First-principles data

PBEsol gives Zr3Te2Se in R32 a ΔH_f of -1.11 eV atom⁻¹.
MS1 predicts that NbRb3Se2Te2 in Fmm2 has a ΔH_f of -1.03 eV atom⁻¹.
HSE06 predicts that Ge2Sc7Te2 in Imm2 (remark: doubtful: it includes the strain energy of another functional's geometry) has a ΔH_f of -0.92 eV atom⁻¹.
PBEsol predicts that AgSc4Zn5 in P4/mmm has a ΔH_f of -0.32 eV atom⁻¹.
OFR2 predicts that GeMgYb in Pnma (remark: doubtful: it includes the strain energy of another functional's geometry) has a ΔH_f of -0.69 eV atom⁻¹.
rMS-RPBEl gives Rb2Se4Sn2Sr in C2/m (remark: doubtful: it includes the strain energy of another functional's geometry) a ΔH_f of -1.05 eV atom⁻¹.
PBEsol predicts that ClI3O8Rb4 in Imm2 (remark: doubtful: two programs disagree under PBEsol) has a ΔH_f of -0.92 eV atom⁻¹.
HSE06 gives Al3As2InNP in Pmm2 (remark: doubtful: it includes the strain energy of another functional's geometry) a ΔH_f of -0.54 eV atom⁻¹.
MACE-MPA-0 (machine-learned potential) predicts that GeNi4Zn3 in I4/mmm has a ΔH_f of -0.25 eV atom⁻¹.
LDA gives GaPuZn in Imma (remark: doubtful: it includes the strain energy of another functional's geometry) a ΔH_f of -0.36 eV atom⁻¹.
MACE-MPA-0 (machine-learned potential) predicts that AgAlCo in I4mm has a ΔH_f of -0.08 eV atom⁻¹.
AM05 predicts that MgZnCd2O4 in Pmmm has a ΔH_f of -1.45 eV atom⁻¹.